Calculated properties

DFT-r2SCAN run on Hf2RuCu (space group Fm-3m), +0.8% uniaxial strain along [110] finished: mean atomic volume = 16.9 Å^3/atom